| Compound | Space group | Case | Functional | Remark | Result |
|---|---|---|---|---|---|
| Cl6Cs2Ta | Fm-3m | bismuth-on-tantalum substitution, 1 of 4 replaced | r2SCAN meta-GGA | doubtful: the average over energy may be far from the value at the Fermi level itself, and can even change the other way | average DOS within approximately ±0.4 eV of the Fermi level 0.323 states/eV per atom |
| Cu4KS3 | P4/mmm | neutral copper vacancy defect, 32-atom host supercell | r2SCAN meta-GGA | doubtful | average DOS within approximately ±0.4 eV of the Fermi level 0.475 states/eV per atom |
| Ge2PdPt | Pmn21 | - | DFT (PBE) | - | average DOS within approximately ±0.4 eV of the Fermi level 0.299 states/eV per atom; mixing energy relative to PtGe and PdGe in the Pnma structure -12.73 meV per atom |
| ordered WSe0.5Te1.5 | Pm | - | PBE+D3(BJ) | - | average DOS within approximately ±0.4 eV of the Fermi level 0.289 states/eV per atom |
| PdTe2 | P-3m1 | - | DFT (PBE) | - | average DOS within approximately ±0.4 eV of the Fermi level 0.434 states/eV per atom |
| La4Au2CuAgAl12 | I4mm | - | r2SCAN meta-GGA | - | average DOS within approximately ±0.4 eV of the Fermi level 0.259 states/eV per atom |
| Pd | Fm-3m | - | DFT (PBE) | doubtful | average DOS within approximately ±0.4 eV of the Fermi level 1.677 states/eV per atom |
| L12 Fe3Ni | Pm-3m | - | DFT-LDA | - | average DOS within approximately ±0.4 eV of the Fermi level 1.618 states/eV per atom; spin polarization near the Fermi level 19.16 %; largest atomic spin magnetic moment 1.663 μB |
| CuMg6Sb | Amm2 | indium-on-magnesium substitution (next to 10 Mg and 2 Sb), with 8.33% indium | DFT-LDA | - | average DOS within approximately ±0.4 eV of the Fermi level 0.356 states/eV per atom |
| Al3Hf | C2/m | - | DFT-LDA | - | average DOS within approximately ±0.4 eV of the Fermi level 0.271 states/eV per atom |
| NW | P3m1 | (0001) biaxial strain, ε∥ = +1% | SCAN | - | average DOS within approximately ±0.4 eV of the Fermi level 0.486 states/eV per atom |
| PtPd2 | P-3m1 | Pb substituting for Pt, 25% Pb | rSCAN | doubtful | average DOS within approximately ±0.4 eV of the Fermi level 1.097 states/eV per atom |